DFT results

Calculations on an O vacancy near the interface of amorphous Al2O3 on β-Ga2O3(-201) (1.0 Å into the amorphous Al2O3 from interface 2, at a site bonded to 3 Al) with HISS (remark: one site in one model; one charge is only metastable; a lower structure may be missing; the same calculation in HSE06 missed its lab check) yield a transition level above valence band of β-Ga2O3 (+2/+1) of 6.01 eV and a transition level above valence band of β-Ga2O3 (+2/0) of 5.39 eV.